[r²SCAN+rVV10] 6-atom Re cluster on the bare α-Al2O3(0001) surface, lowest-energy geometry found, no chemical reaction with the support (remark: this method missed its lab check; the flat form isn't level): energy gain per atom on clustering of isolated adatoms (positive if clustering is favorable) = 3.43 eV, reaction energy for cluster(N) → cluster(N−1) + isolated adatom, all adsorbed = 4.97 eV, energy per atom relative to the bulk metal = 2.84 eV, E_b/n relative to isolated gas-phase atoms (positive = bound) = 5.12 eV, fragmentation energy into adsorbed clusters of 4 and 2 atoms = 5.29 eV, fragmentation energy into adsorbed clusters of 3 and 3 atoms = 5.99 eV
[DFT-PBEsol] cluster of 2 Ir atoms on pristine, unpassivated wurtzite ZnO(10-10), lowest-energy geometry found, no chemical reaction with the support (remark: the same calculation in r2SCAN+rVV10 missed its lab check; rests on an intact structure that is metastable against reacting with the surface): energy gain per atom on clustering of isolated adatoms (positive if clustering is favorable) = 1.42 eV, reaction energy for cluster(N) → cluster(N−1) + isolated adatom, all adsorbed = 2.83 eV, energy per atom relative to the bulk metal = 3.89 eV, E_b/n relative to isolated gas-phase atoms (positive = bound) = 4.49 eV
[DFT-PBEsol] Rh 3-mer on monolayer hexagonal BN, lowest-energy geometry found, no chemical reaction with the support (remark: the same calculation in r2SCAN+rVV10 missed its lab check): energy gain per atom on clustering of isolated adatoms (positive if clustering is favorable) = 1.41 eV, reaction energy for cluster(N) → cluster(N−1) + isolated adatom, all adsorbed = 2.31 eV, energy per atom relative to the bulk metal = 3.57 eV, E_b/n relative to isolated gas-phase atoms (positive = bound) = 3.10 eV
[r²SCAN+rVV10] a 4-atom Ta cluster on bare monoclinic HfO2(-111), lowest form found, unreacted with the surface (remark: this method missed its lab check; rests on an intact structure that is metastable against reacting with the surface): energy gain per atom on clustering of isolated adatoms (positive if clustering is favorable) = 2.20 eV, reaction energy for cluster(N) → cluster(N−1) + isolated adatom, all adsorbed = 2.79 eV, fragmentation energy into adsorbed clusters of 2 and 2 atoms = 3.73 eV
[rev-vdW-DF2] a 4-atom Pt cluster on monolayer WS2, lowest form found, unreacted with the surface (remark: the same calculation in r2SCAN+rVV10 missed its lab check): energy gain per atom on clustering of isolated adatoms (positive if clustering is favorable) = 1.07 eV, reaction energy for cluster(N) → cluster(N−1) + isolated adatom, all adsorbed = 2.01 eV, energy per atom relative to the bulk metal = 2.04 eV, fragmentation energy into adsorbed clusters of 2 and 2 atoms = 3.26 eV
[rev-vdW-DF2] adsorbed platinum cluster of 6 atoms on single-layer WSe2, lowest-energy geometry found, no chemical reaction with the support (remark: the same calculation in r2SCAN+rVV10 missed its lab check; the program warned about an electronic state): energy gain per atom on clustering of isolated adatoms (positive if clustering is favorable) = 1.25 eV, reaction energy for cluster(N) → cluster(N−1) + isolated adatom, all adsorbed = 1.87 eV, energy per atom relative to the bulk metal = 1.98 eV, E_b/n relative to isolated gas-phase atoms (positive = bound) = 3.92 eV, fragmentation energy into adsorbed clusters of 4 and 2 atoms = 2.79 eV, fragmentation energy into adsorbed clusters of 3 and 3 atoms = 2.88 eV
[rev-vdW-DF2] a 6-atom Al cluster on monolayer 1T-PtSe2, lowest form found, unreacted with the surface (remark: the same calculation in r2SCAN+rVV10 missed its lab check; a larger cell may hold a lower, longer shape; rests on an intact structure that is metastable against reacting with the surface): energy gain per atom on clustering of isolated adatoms (positive if clustering is favorable) = 0.36 eV, reaction energy for cluster(N) → cluster(N−1) + isolated adatom, all adsorbed = 0.58 eV, energy per atom relative to the bulk metal = 0.95 eV, E_b/n relative to isolated gas-phase atoms (positive = bound) = 2.40 eV, fragmentation energy into adsorbed clusters of 4 and 2 atoms = 0.91 eV, fragmentation energy into adsorbed clusters of 3 and 3 atoms = 1.10 eV
[HSE06+D3(BJ)//r²SCAN+rVV10] a 2-atom Cu cluster on Si(100)-(2×1), with one Cl on each dimer atom, lowest form found, unreacted with the surface (remark: the same calculation in r2SCAN+rVV10 missed its lab check; an atom lies within the surface; rests on an intact structure that is metastable against reacting with the surface): energy gain per atom on clustering of isolated adatoms (positive if clustering is favorable) = 0.28 eV, reaction energy for cluster(N) → cluster(N−1) + isolated adatom, all adsorbed = 0.56 eV, E_b/n relative to isolated gas-phase atoms (positive = bound) = 2.08 eV